First-principles data

| formula | space group | functional | reflectance (λ = 450 nm) [%] | reflectance (λ = 550 nm) [%] | reflectance (λ = 633 nm) [%] | reflectance (λ = 650 nm) [%] |
|---|---|---|---|---|---|---|
| AlPd2Sc4Zn | R-3m | r2SCAN meta-GGA | 38 | 35 | 39 | 40 |
| ThCr2Si2-type Co2Si2Sm | - | r2SCAN meta-GGA | 39 | 41 | 45 | 47 |
| Au8Mg2Sn | Immm | r2SCAN meta-GGA | 67 | 74 | 73 | 73 |
| FLa8P3Se4 | R-3m | r2SCAN+rVV10 | 23 | 13 | 9 | 12 |